HISS gives a silicon dangling bond back-bonded to three N atoms with an H atom added, near the interface of Si3N4 on GaN(1-100) (4.5 Å into the amorphous Si3N4 from interface 1) (remark: one site in one model; a lower structure may be missing; not checked against measurements) a passivation reaction energy relative to H2 molecules, with the Fermi level at GaN midgap (negative if exothermic) of -0.10 eV.
rev-vdW-DF2 predicts that HCHO adsorbed on the nitrogen-terminated (10-11) face of epsilon-phase TaN (remark: this method missed its lab check) has an adsorption energy E_ads (negative = bound) of -3.20 eV and a formation energy referenced to gas-phase CH4, H2O and H2 of -0.86 eV.
DD-RSH-CAM gives As on N's site in Si2ON2 [Cmc21] (remark: the carriers may be the host's own; a charge may not be stable; the host's gap may be too wide) a (+4/+2) CTL above the VBM of 0.57 eV and a (+4/+2) CTL below the CBM of 7.56 eV.
optB88-vdW//rev-vdW-DF2 gives Si2H6* → SiH3SiH2* + H* on the Si-terminated tetragonal MoSi2(112) surface with 1.8 C6H6/nm² preadsorbed (1.65 nm² cell) (remark: the same calculation in rev-vdW-DF2 missed its lab check on clean surfaces' barriers; an adsorbed state may be short-lived; DFT didn't follow the whole path) an Ea of the reverse step, with the products adsorbed apart as the reference of 1.17 eV.
rev-vdW-DF2//r²SCAN+rVV10 predicts that the reaction H* + H* → H2(g) (recombinative desorption) at two bonded surface atoms (Ga-H and N-H) on otherwise adsorbate-free GaAs(110) surface (1.35 nm² cell) (remark: r2SCAN+rVV10 missed its lab check on barriers) has an activation barrier of 1.89 eV and an activation energy of the reverse reaction starting from the adsorbed products of 0.93 eV.
r2SCAN predicts that a Zn atom (bonded to 4 O; 2.17 Å from the defect) at an O vacancy holding one H (charge +1; as H on metal; the missing O was bonded to 4 Zn; nearest metals Zn at 1.9 Å, Zn at 2.0 Å, Zn at 2.2 Å, Zn at 2.3 Å and Zn at 2.7 Å) in amorphous oxide of In and Zn in the atomic ratio 1:5 (remark: not checked against measurements; a learned potential made the glass; without the cell's charged background, about 0.2 eV higher per unit of positive charge; with the core hole its sign may differ) has a ΔEB(Zn 1s, initial state) with respect to the pristine-film Zn average of 0.06 eV and a Zn 1s binding energy shift in the initial-state approximation, relative to the same atom without the defect of -0.06 eV.
r2SCAN predicts that Sb on the Si site at the tetragonal MoSi2(110)/O-terminated α-quartz SiO2(0001) coincidence interface (one solute atom per 1.59 nm², matched at 9:7 surface cells, rotated by 19°, SiO2 strained by 4.4% and 4%) (remark: this method missed its lab check; an idealized interface, with no sites tried inside the SiO2; the partner has distorted; the conductor would break within itself first; the fracture surfaces are metastable; the bare oxygen-rich face may have a lower form) has an effect of solute on work of separation, per solute atom, Rice-Wang (positive = cohesion-enhancing, negative = embrittling), MoSi2-side fracture surface carrying the solute of -1.74 eV and a change in ideal work of separation per unit area on solute segregation, solute remaining on the MoSi2 surface of -0.17 J/m2.
binary-encounter-Bethe (BEB) theory on Hartree-Fock orbitals with an ωB97M-V threshold predicts that gaseous AlH2(NMe3) (name: dihydrido(trimethylamine)aluminium) (remark: this method missed its lab check) has a total electron-impact ionization cross section at the peak of 14.6 Å².
HISS gives V_Ga near the Al2O3/In0.5Ga0.5As(001) interface with As termination (5.4 Å into the In0.5Ga0.5As from interface 2, the lower As-terminated (001) face of In0.5Ga0.5As against Al2O3, at a site bonded to 4 As, Fermi level at the VBM of In0.5Ga0.5As, against α-Ga) (remark: one site in one model; a hybrid's energy for a metal is a doubtful reference; not checked against measurements) a defect formation energy in charge state -2 of 4.85 eV and a defect formation energy in charge state -3 of 5.69 eV.
optB88-vdW//rev-vdW-DF2 gives the reaction Ni(acac)2* → Ni(acac)* + acac* on Al/Ni-terminated NiAl(110) precovered with 4.9 C2H5 per nm² (1.64 nm² cell, acac: acetylacetonate) (remark: the same calculation in rev-vdW-DF2 missed its lab check on clean surfaces' barriers; the layer rearranges into a higher form than its reference, and a lower one may exist; getting through the layer probably has a higher barrier; DFT didn't follow the whole path) a transition-state energy relative to the adsorbed reactant of 0.28 eV and an ETS relative to the gas-phase reactant of -0.77 eV.
r2SCAN predicts that an O atom (bonded to 1 In and 2 Ga; 2.83 Å from the defect) at an O vacancy with one H 2.8 Å away (charge -1; as H on metal; the missing O was bonded to 2 In, 1 Ga and 1 Zn; the metals nearest to the vacant site are In at 1.5 Å, In at 2.1 Å, Zn at 2.2 Å, Ga at 2.2 Å and Ga at 3.4 Å) in amorphous phase of In-Ga-Zn-O with 3:1:2 cation stoichiometry (remark: such values missed their lab check; a learned potential made the glass; metals trap two of the electrons, and in HSE06 such forms are almost never as stable as charge +1) has a ¹⁷O quadrupole coupling C_Q (eQV_zz/h) of 4.06 MHz and a ηQ of 0.71.
r²SCAN+rVV10 predicts that polar orthorhombic (Pca21) HfO2 with Y on 6.25% of the cation sites and Ta on 6.25% of the cation sites ((001) film at +2% biaxial strain, one quasi-random Hf28Y2Ta2O64 cell, uniform polarization reversal with the polar and spacer layers swapping roles) (remark: not checked against measurements; the path passes a structure below both polar states) has a ΔEsw (switching barrier) of 13.7 meV per formula unit.